DFT results

Q: What does r²SCAN give for Pd2IrSc3 (Cmmm)?
A: The interband part of Im ε(ω) at a photon energy of 0.5 eV is 74, the interband part of Im ε(ω) at a photon energy of 0.75 eV is 39, the interband part of Im ε(ω) at a photon energy of 1 eV is 24, the interband part of Im ε(ω) at a photon energy of 1.25 eV is 12, the interband part of Im ε(ω) at a photon energy of 1.5 eV is 8.9 and the interband part of Im ε(ω) at a photon energy of 2 eV is 8.3.

Q: What does r2SCAN+U give for FePdO4 (I41md)?
A: The interband part of Im ε(ω) at a photon energy of 3 eV is 10 and the interband part of Im ε(ω) at a photon energy of 5 eV is 8.0.

Task: estimate the r²SCAN result for HfSc (Pmmn).
Answer: interband part of Im ε(ω) at a photon energy of 3 eV 16 and interband part of Im ε(ω) at a photon energy of 5 eV 5.8

Task: estimate the r²SCAN result for La2Ni2Ag (P4/mbm).
Answer: interband part of Im ε(ω) at a photon energy of 0.5 eV 85, interband part of Im ε(ω) at a photon energy of 0.75 eV 53, interband part of Im ε(ω) at a photon energy of 1 eV 42, interband part of Im ε(ω) at a photon energy of 1.25 eV 28, interband part of Im ε(ω) at a photon energy of 1.5 eV 26 and interband part of Im ε(ω) at a photon energy of 2 eV 20

Task: estimate the r²SCAN result for Cu3Mg9Sr (C2/m).
Answer: interband part of Im ε(ω) at a photon energy of 3 eV 6.1 and interband part of Im ε(ω) at a photon energy of 5 eV 1.8

Task: estimate the r2SCAN+U result for LaNiO3 (R-3c).
Answer: interband part of Im ε(ω) at a photon energy of 0.5 eV 4.3, interband part of Im ε(ω) at a photon energy of 0.75 eV 5.3, interband part of Im ε(ω) at a photon energy of 1 eV 8.0, interband part of Im ε(ω) at a photon energy of 1.25 eV 8.1, interband part of Im ε(ω) at a photon energy of 1.5 eV 5.4 and interband part of Im ε(ω) at a photon energy of 2 eV 3.4

Task: estimate the r²SCAN result for AgPdScY (F-43m).
Answer: interband part of Im ε(ω) at a photon energy of 0.5 eV 36, interband part of Im ε(ω) at a photon energy of 0.75 eV 18, interband part of Im ε(ω) at a photon energy of 1 eV 11, interband part of Im ε(ω) at a photon energy of 1.25 eV 6.7, interband part of Im ε(ω) at a photon energy of 1.5 eV 8.3 and interband part of Im ε(ω) at a photon energy of 2 eV 8.0

Q: What does r²SCAN give for La2YIn3 (P4/mmm)?
A: The interband part of Im ε(ω) at a photon energy of 0.5 eV is 29, the interband part of Im ε(ω) at a photon energy of 0.75 eV is 42, the interband part of Im ε(ω) at a photon energy of 1 eV is 41, the interband part of Im ε(ω) at a photon energy of 1.25 eV is 43, the interband part of Im ε(ω) at a photon energy of 1.5 eV is 34 and the interband part of Im ε(ω) at a photon energy of 2 eV is 21.

Task: estimate the r²SCAN result for Al2Ir2NiCoV2 (P-4m2).
Answer: interband part of Im ε(ω) at a photon energy of 0.5 eV 27, interband part of Im ε(ω) at a photon energy of 0.75 eV 30, interband part of Im ε(ω) at a photon energy of 1 eV 34, interband part of Im ε(ω) at a photon energy of 1.25 eV 26, interband part of Im ε(ω) at a photon energy of 1.5 eV 15 and interband part of Im ε(ω) at a photon energy of 2 eV 17

Q: What does r²SCAN give for Ir6CoCr (P4/mmm)?
A: The interband part of Im ε(ω) at a photon energy of 0.5 eV is 109, the interband part of Im ε(ω) at a photon energy of 0.75 eV is 81, the interband part of Im ε(ω) at a photon energy of 1 eV is 56, the interband part of Im ε(ω) at a photon energy of 1.25 eV is 48, the interband part of Im ε(ω) at a photon energy of 1.5 eV is 42 and the interband part of Im ε(ω) at a photon energy of 2 eV is 38.

Task: estimate the r²SCAN result for BaPtZn2 (R3m).
Answer: interband part of Im ε(ω) at a photon energy of 3 eV 5.7 and interband part of Im ε(ω) at a photon energy of 5 eV 3.8

Task: estimate the r2SCAN+rVV10 result for PtLa2Te (R3m).
Answer: interband part of Im ε(ω) at a photon energy of 3 eV 8.3 and interband part of Im ε(ω) at a photon energy of 5 eV 6.8

Q: What does r²SCAN give for CuSrF6 (R-3m)?
A: The interband part of Im ε(ω) at a photon energy of 3 eV is 2.8 and the interband part of Im ε(ω) at a photon energy of 5 eV is 1.8.

Task: estimate the r²SCAN result for RuTcTi2 (Fm-3m).
Answer: interband part of Im ε(ω) at a photon energy of 0.5 eV 11, interband part of Im ε(ω) at a photon energy of 0.75 eV 15, interband part of Im ε(ω) at a photon energy of 1 eV 18, interband part of Im ε(ω) at a photon energy of 1.25 eV 10, interband part of Im ε(ω) at a photon energy of 1.5 eV 11 and interband part of Im ε(ω) at a photon energy of 2 eV 34

Task: estimate the r²SCAN result for GaCu6O8 (Fm-3m).
Answer: interband part of Im ε(ω) at a photon energy of 3 eV 6.3 and interband part of Im ε(ω) at a photon energy of 5 eV 2.9

Q: What does r²SCAN give for IrFeSc (Imma)?
A: The interband part of Im ε(ω) at a photon energy of 3 eV is 17 and the interband part of Im ε(ω) at a photon energy of 5 eV is 8.4.

Q: What does r²SCAN give for In2Pd3Zr (P-3m1)?
A: The interband part of Im ε(ω) at a photon energy of 0.5 eV is 72, the interband part of Im ε(ω) at a photon energy of 0.75 eV is 42, the interband part of Im ε(ω) at a photon energy of 1 eV is 32, the interband part of Im ε(ω) at a photon energy of 1.25 eV is 23, the interband part of Im ε(ω) at a photon energy of 1.5 eV is 15 and the interband part of Im ε(ω) at a photon energy of 2 eV is 14.

Q: What does r²SCAN give for CuRh9W2 (P4/mmm)?
A: The interband part of Im ε(ω) at a photon energy of 0.5 eV is 62, the interband part of Im ε(ω) at a photon energy of 0.75 eV is 65, the interband part of Im ε(ω) at a photon energy of 1 eV is 72, the interband part of Im ε(ω) at a photon energy of 1.25 eV is 67, the interband part of Im ε(ω) at a photon energy of 1.5 eV is 58 and the interband part of Im ε(ω) at a photon energy of 2 eV is 53.

Q: What does r²SCAN give for Ti2CrIr (P4/mmm)?
A: The interband part of Im ε(ω) at a photon energy of 0.5 eV is 28, the interband part of Im ε(ω) at a photon energy of 0.75 eV is 25, the interband part of Im ε(ω) at a photon energy of 1 eV is 28, the interband part of Im ε(ω) at a photon energy of 1.25 eV is 29, the interband part of Im ε(ω) at a photon energy of 1.5 eV is 31 and the interband part of Im ε(ω) at a photon energy of 2 eV is 30.

Q: What does r²SCAN give for Sc5ZrGa6 (Cmmm)?
A: The interband part of Im ε(ω) at a photon energy of 3 eV is 17 and the interband part of Im ε(ω) at a photon energy of 5 eV is 7.8.

Q: What does r²SCAN give for Sc8As3Te4Se (R-3m)?
A: The interband part of Im ε(ω) at a photon energy of 0.5 eV is 21, the interband part of Im ε(ω) at a photon energy of 0.75 eV is 5.6, the interband part of Im ε(ω) at a photon energy of 1 eV is 3.7, the interband part of Im ε(ω) at a photon energy of 1.25 eV is 9.3, the interband part of Im ε(ω) at a photon energy of 1.5 eV is 11 and the interband part of Im ε(ω) at a photon energy of 2 eV is 7.0.

Q: What does r²SCAN give for Heusler Co2ZrSn (Fm-3m)?
A: The interband part of Im ε(ω) at a photon energy of 0.5 eV is 8.3, the interband part of Im ε(ω) at a photon energy of 0.75 eV is 7.1, the interband part of Im ε(ω) at a photon energy of 1 eV is 9.0, the interband part of Im ε(ω) at a photon energy of 1.25 eV is 9.0, the interband part of Im ε(ω) at a photon energy of 1.5 eV is 8.2 and the interband part of Im ε(ω) at a photon energy of 2 eV is 22.

Q: What does r²SCAN give for Ag3F (Pmm2)?
A: The interband part of Im ε(ω) at a photon energy of 3 eV is 6.5 and the interband part of Im ε(ω) at a photon energy of 5 eV is 3.8.

Task: estimate the r²SCAN result for AlCu3Pd4 (I4/mmm).
Answer: interband part of Im ε(ω) at a photon energy of 3 eV 9.9 and interband part of Im ε(ω) at a photon energy of 5 eV 5.2

Task: estimate the r²SCAN result for Pd8Sn2S (Immm).
Answer: interband part of Im ε(ω) at a photon energy of 0.5 eV 40, interband part of Im ε(ω) at a photon energy of 0.75 eV 37, interband part of Im ε(ω) at a photon energy of 1 eV 33, interband part of Im ε(ω) at a photon energy of 1.25 eV 27, interband part of Im ε(ω) at a photon energy of 1.5 eV 24 and interband part of Im ε(ω) at a photon energy of 2 eV 22

Task: estimate the r²SCAN result for Rh3MgLa2P4 (P-4m2).
Answer: interband part of Im ε(ω) at a photon energy of 0.5 eV 43, interband part of Im ε(ω) at a photon energy of 0.75 eV 23, interband part of Im ε(ω) at a photon energy of 1 eV 24, interband part of Im ε(ω) at a photon energy of 1.25 eV 20, interband part of Im ε(ω) at a photon energy of 1.5 eV 13 and interband part of Im ε(ω) at a photon energy of 2 eV 11

Task: estimate the r²SCAN result for Zn5Pd6 (Immm).
Answer: interband part of Im ε(ω) at a photon energy of 0.5 eV 62, interband part of Im ε(ω) at a photon energy of 0.75 eV 44, interband part of Im ε(ω) at a photon energy of 1 eV 31, interband part of Im ε(ω) at a photon energy of 1.25 eV 24, interband part of Im ε(ω) at a photon energy of 1.5 eV 19 and interband part of Im ε(ω) at a photon energy of 2 eV 15

Task: estimate the r²SCAN result for Al2Pt2La (P4/nmm).
Answer: interband part of Im ε(ω) at a photon energy of 0.5 eV 71, interband part of Im ε(ω) at a photon energy of 0.75 eV 49, interband part of Im ε(ω) at a photon energy of 1 eV 32, interband part of Im ε(ω) at a photon energy of 1.25 eV 20, interband part of Im ε(ω) at a photon energy of 1.5 eV 17 and interband part of Im ε(ω) at a photon energy of 2 eV 11

Q: What does r²SCAN give for Tb2Ni2Sn (P4/mbm)?
A: The interband part of Im ε(ω) at a photon energy of 0.5 eV is 58, the interband part of Im ε(ω) at a photon energy of 0.75 eV is 56, the interband part of Im ε(ω) at a photon energy of 1 eV is 28, the interband part of Im ε(ω) at a photon energy of 1.25 eV is 27, the interband part of Im ε(ω) at a photon energy of 1.5 eV is 28 and the interband part of Im ε(ω) at a photon energy of 2 eV is 18.

Task: estimate the r²SCAN result for Al4Au3Cu7 (C2/m).
Answer: interband part of Im ε(ω) at a photon energy of 0.5 eV 82, interband part of Im ε(ω) at a photon energy of 0.75 eV 36, interband part of Im ε(ω) at a photon energy of 1 eV 19, interband part of Im ε(ω) at a photon energy of 1.25 eV 13, interband part of Im ε(ω) at a photon energy of 1.5 eV 8.8 and interband part of Im ε(ω) at a photon energy of 2 eV 9.0

Task: estimate the r²SCAN result for Sr2Mg2In3 (Cmcm).
Answer: interband part of Im ε(ω) at a photon energy of 3 eV 9.4 and interband part of Im ε(ω) at a photon energy of 5 eV 3.8

Q: What does r²SCAN give for Al2Ti3O (P4132)?
A: The interband part of Im ε(ω) at a photon energy of 0.5 eV is 61, the interband part of Im ε(ω) at a photon energy of 0.75 eV is 50, the interband part of Im ε(ω) at a photon energy of 1 eV is 37, the interband part of Im ε(ω) at a photon energy of 1.25 eV is 25, the interband part of Im ε(ω) at a photon energy of 1.5 eV is 23 and the interband part of Im ε(ω) at a photon energy of 2 eV is 21.